formula & space group & system & method & result \\
\hline
Rb3PdP & #63 & - & r2SCAN+rVV10 & maximum local magnetic moment 0.02 μ_B; saturation magnetisation μ_0M_s 0.03 T; absolute value of the spin polarization at E_F 4 % \\
half-Heusler yttrium platinum bismuthide & - & - & rev-vdW-DF2 & E_form -1.04 eV per atom \\
InSbTe & #156 & wavelength: 532, thickness: 10 & PBE, for the best-conducting or the mean polarisation & lowest plasmon energy ħω_p (highest-conductivity or averaged polarization) 5.32 eV \\
D022 titanium trialuminide & - & - & r2SCAN & 300 K resistivity of 8-nm-wide square nanowires calculated with the r²SCAN functional 26.9 μΩ-cm \\
KLiS & #129 & - & HSE06 & magnetic moment 0.00 μ_B/atom \\
LaO (lanthanum monoxide) & #129 & - & vdW-DF3-opt2 & E_form -2.95 eV per atom \\
TaOCl2 (tantalum oxide dichloride) & #12 & - & r2SCAN & high-frequency relative permittivity 4.63 \\
YTe & P-6m2 & - & r2SCAN+rVV10 & E_form -1.57 eV per atom \\
LiPdCuAu & #129 & - & r2SCAN & atomic volume 13.9 Å³ per atom \\
Li2SrGeO4 (lithium strontium germanate) & #31 & - & r2SCAN & E_form -2.42 eV per atom \\
M-type lutetium tantalate & #15 & - & the Bethe-Salpeter equation (on r2SCAN's bands) & total oscillator strength of the lowest bright exciton 0.60 per nm³; energy of the lowest singlet exciton relative to the lowest triplet 112.1 meV; E_b^BSE (lowest singlet exciton) 0.954 eV; E(first bright exciton) − E(S_1) 459 meV \\
LiTiRuSn & F-43m & - & a learned potential, which relaxed it where DFT didn't & V (MLIP-relaxed) 15.30 Å³ per atom; formation energy E_f from a purely MLIP-based relaxation -0.452 eV per atom; MLIP hull distance at the MLIP-optimized geometry 120 meV atom⁻¹ \\
LiCuThI6 & #143 & - & r2SCAN & maximum eigenvalue of the hole effective-mass tensor 22.36 m0; m*_DOS,h 4.22 m0; splitting between the top two valence bands at the VBM 0.01 eV; minimum VB1–VB2 splitting over states near the VBM 0.00 eV; mean in-plane effective mass of holes m_h* 1.44 m0 \\
CaZr(BO3)2 (calcium zirconium borate) & #167 & - & r2SCAN+rVV10 & magnetic moment 0.00 μ_B/atom \\
ThBeGe & #187 & - & r2SCAN & theoretical VBM–CBM gap 0.00 eV \\
Sc2Zn5 & #127 & - & r2SCAN+rVV10 & plasma frequency maximized over polarization directions 5.04 eV; plasma frequency anisotropy (ω_p,max − ω_p,min) 0.90 eV \\
NaOsO3 & Pm-3m & - & r2SCAN & volumetric mass density 7.65 g cm⁻³; cohesive energy per atom 4.94 eV per atom \\
SbOF3 & #2 & - & HSE06 & theoretical direct gap E_g^dir 4.42 eV \\
Ba4Sb3 & #220 & - & r2SCAN+rVV10 & E_form -1.28 eV per atom \\
Hf2FeTe & #194 & - & r2SCAN & atomic volume 20.9 Å³ per atom \\
ordered LaI1.5Cl1.5 & #174 & - & HSE06+D3 & atomic volume 30.4 Å³ per atom \\
LaIrSi2P & #107 & - & r2SCAN+rVV10 & E_form -0.97 eV per atom \\
YCl3 & R-3c & - & r2SCAN+rVV10 & highest Γ-point phonon frequency without LO–TO splitting 309 1/cm; Raman shift of the strongest line from 120 to 400 cm⁻¹ 167 1/cm; scattering efficiency S of the strongest band at Raman shifts from 120 to 400 cm⁻¹ 58.3 10⁻⁹ per cm and steradian; Raman efficiency summed over all non-longitudinal modes between 120 and 400 cm⁻¹ 132.2 10⁻⁹ per cm and steradian; area of the most intense Raman band in the 120–400 cm⁻¹ range as a percentage of the full-spectrum area 40 % \\
Sn3O4 (tritin tetroxide) & #14 & - & r2SCAN+rVV10 & E_form -1.65 eV per atom \\